When an O atom (bonded to 1 In, 1 Ga and 1 Zn at 1.90 to 2.10 Å) in amorphous In-Ga-Zn oxide (In:Ga:Zn = 1:2:1) (defect-free, quenched sample 5) is calculated with r²SCAN (remark: such values missed their lab check; a learned potential made the glass), the quadrupole coupling C_Q of ¹⁷O is 4.62 MHz and the field-gradient asymmetry η is 0.55.
When the reaction Ta-O-H* + SiH(NMe2)3 → Ta-O-SiH(NMe2)2* + HNMe2 (next cycle's ligand exchange; following O-H* + TaCl5 → O-TaCl4* + HCl and then O-TaCl4* + H2O → O-TaCl3(OH)* + HCl and then O-TaCl3(OH)* + H2O → O-TaCl2(OH)2* + HCl and then O-TaCl2(OH)2* + H2O → O-TaCl(OH)3* + HCl and then O-TaCl(OH)3* + H2O → O-Ta(OH)4* + HCl; the grafted Ta is bonded to one O and one OH of the surface) on α-cristobalite SiO2(101) with 4.9 single silanols per nm² (1.63 nm² cell) is calculated with r2SCAN+rVV10, the change in the cell's outward dipole (after the step, with any gaseous product gone, from the surface before the step) is 0.10 e Å.
We ran HSE06 on r2SCAN geometries on an O atom (bonded to 2 In and 2 Zn at 1.99 to 2.18 Å) in amorphous In-Zn-O with In:Zn = 1:2 (quenched sample no. 6, free of defects) (remark: such values missed their lab check; a learned potential made the glass) and found that its quadrupole coupling C_Q of ¹⁷O is 2.96 MHz.
When the W–H complex (W$_{Hf}$–H$_{i}$) in ZrHfO$_4$ in Pc, #7 (polar orthorhombic phase, Hf and Zr in alternate (001) planes, charge +1, C1 symmetry, local vibrational mode: the 2nd highest of 3, a bend or wag of H across its bond to O) is calculated with PBEsol at r2SCAN's lattice, the harmonic wavenumber is 964 cm-1.
We ran r2SCAN on HSE06 geometries on the Hf–O complex (Hf$_{Al}$–O$_{i}$) in sapphire (Al$_2$O$_3$) (charge +2, spin 1/2, about C1 symmetry, nucleus: O with 4 Al at 1.88 to 2.08 Å and 1 O at 2.16 Å, 2.16 Å from the atom with the most spin) (remark: in a test radical the isotropic part was over 25% off the all-electron value) and found that its isotropic ¹⁷O hyperfine coupling a is -47.2 MHz and its axial ¹⁷O hyperfine coupling b (A∥ = a + 2b) is -41.5 MHz.
We ran HISS on a W-on-Hf substitution (WHf) in ferroelectric orthorhombic HfO$_2$ (N↑ − N↓ equivalent to 1 μB at q = -5 and 0 μB at q = -6) (remark: one charge is never the lowest (negative U); the same atoms are lower as another defect; an unsure charge correction; such values missed their lab check) and found that its relaxation energy (charge -5, from the geometry of charge -6) is 1.23 eV, its Huang Rhys factor (charge -5, from the geometry of charge -6) is 59, its effective phonon energy (charge -5, along the -5/-6 configuration coordinate) is 17 meV, its relaxation energy (charge -6, from the geometry of charge -5) is 1.22 eV, its Huang Rhys factor (charge -6, from the geometry of charge -5) is 44 and its effective phonon energy (charge -6, along the -5/-6 configuration coordinate) is 23 meV.
When an O atom (bonded to 3 Ga; 2.85 Å from the defect) at interstitial H (charge -1; as a hydroxyl; nearest metals Ga at 2.4 Å, Ga at 2.6 Å, Ga at 2.8 Å, Ga at 2.8 Å and Ga at 2.9 Å) in amorphous Ga2O3 is calculated with HSE06 on r2SCAN geometries (remark: such values missed their lab check; a learned potential made the glass; metals trap two of the electrons), the quadrupole coupling C_Q of ¹⁷O is 5.66 MHz.
When an O atom (bonded to 2 Ga and 2 Zn at 1.83 to 2.33 Å) in amorphous Ga-Zn-O with Ga:Zn = 1:1 (quenched sample no. 6, free of defects) is calculated with r²SCAN (remark: such values missed their lab check; a learned potential made the glass; the sign means little, as η is near 1), the quadrupole coupling C_Q of ¹⁷O is 2.95 MHz and the field-gradient asymmetry η is 1.
When interstitial hydrogen in amorphous indium gallium oxide (In:Ga = 1:2) (E$_F$ − E$_{CBM}$ = 0, Δμ = 0 with respect to ½H$_2$) is calculated with HISS (remark: a learned potential made the glass; the activation energy is too high, to judge by measurements), the standard deviation over samples of the lowest formation energy plus long-range migration barrier (charge +1) is 0.09 eV.
When polar Pca2₁ Hf$_{0.75}$Zr$_{0.25}$O$_2$ containing Ba on 6.25% of cation sites together with compensating O-site vacancies on 3.12% of O sites (unstressed, disorder represented by a single Hf$_{23}$Zr$_7$Ba$_2$O$_{62}$ quasirandom cell) is calculated with GGA-PBEsol, the mean static permittivity (at fixed strain) is 23.8, the static permittivity along the long axis a (at fixed strain) is 21.9, the static permittivity along b (at fixed strain) is 24.2 and the static permittivity along the polar axis c (at fixed strain) is 25.2.
We ran HSE06 on r2SCAN geometries on an In atom (bonded to 5 O; 3.03 Å from the defect) at an O vacancy holding one H (charge +1; as H on metal; the missing O was bonded to 3 In and 1 Ga; nearest metals In at 2.5 Å, In at 2.5 Å, In at 2.7 Å, Ga at 2.7 Å and In at 3.0 Å) in amorphous In-Ga-O with In:Ga = 1:1 (remark: such values missed their lab check, which had only other elements; a learned potential made the glass; includes a lasting rearrangement of the glass) and found that its quadrupole coupling C_Q of ¹¹⁵In is -132 MHz.
We ran rev-vdW-DF2 on the elementary step AlH(CH$_3$)$_2$* → Al(CH$_3$)$_2$* + H* on the Al/Ni-terminated NiAl(110) surface precovered by 3.0 Me-amd nm⁻² (1.64 nm² cell, Me-amd: N,N'-dimethylacetamidinate) (remark: this method missed its lab check on clean surfaces' barriers) and found that its activation barrier from the adsorbed reactant is 0.01 eV, its reverse activation barrier from the separately adsorbed products is 0.63 eV and its energy of the transition state relative to the gas-phase reactant is -0.94 eV.
When W at the Σ19 (331)[1-10] symmetric tilt grain boundary in fcc Cu (substituting for Cu, 3.59 solute atoms per nm²) is calculated with LAK + Landauer transport (remark: the same calculation in r2SCAN missed its lab check on pure metals' clean boundaries; may not be converged), the specific resistance added to the clean boundary's is 0.465 fΩ m², the specific resistance is 0.728 fΩ m², the mean electron reflection probability is 45.7 % and the Landauer conductance per area is 0.6280 ×10¹⁵ S/m².
When Cl on O's site next to Ta on Zr's site in monoclinic ZrO2 in P21/c (charge -1, spin 1/2, on the O site with 3 Zr at a mean 2.09 Å, about C1 symmetry, nucleus: O with 2 Zr at 2.06 to 2.13 Å and 1 Ta at 2.09 Å, 2.09 Å from the atom with the most spin) is calculated with HSE06 (remark: this charge is never the stable one), the principal ¹⁷O hyperfine value (smallest in size) is -2.64 MHz, the principal ¹⁷O hyperfine value (middle in size) is 4.51 MHz, the principal ¹⁷O hyperfine value (largest in size) is 6.20 MHz and the core-polarization part of the isotropic ¹⁷O hyperfine coupling is -0.04 MHz.
When the reaction Si-H* + LaCp3 → Si-La(C5H5)2* + CpH (ligand exchange on a hydrogen-ended surface) on H-terminated Si(100)-(2×1) with one H per dimer atom (simulation box cross-sectional area: 1.18 nm2) is calculated with r2SCAN+rVV10, the zero-point correction to the activation barrier (from the adsorbed state) is 0.05 eV, the zero-point correction to the transition-state energy (relative to the separated reactants) is 0.05 eV, the zero-point correction to the adsorption energy before reaction is 0.00 eV and the zero-point correction to the reaction energy (from the separated reactants to the separated products) is 0.03 eV.
We ran r2SCAN+rVV10 on a Si dangling bond (backed by two O and one Si) near the interface of SiO2 on Si(111) (1.4 Å into the amorphous SiO2 from interface 1, total charge 0, reaction: Si-H + H′2 → Si-H′ + HH′) (remark: one path at one site in one model; the same calculation in HSE06 missed its lab check) and found that its energy of the initial state relative to the neutral passivated site alone and H2 in the gas is 0.04 eV, its energy of the transition state relative to the neutral passivated site alone and H2 in the gas is 2.06 eV and its energy of the final state relative to the neutral passivated site alone and H2 in the gas is 0.04 eV.